Zr3TiO8 in I-42m, +0.8% biaxial strain in the (001) plane by PBEsol+DMFT => largest lasting moment of a d shell in the paramagnet 0.013 μB, largest instantaneous moment of a d shell 1.183 μB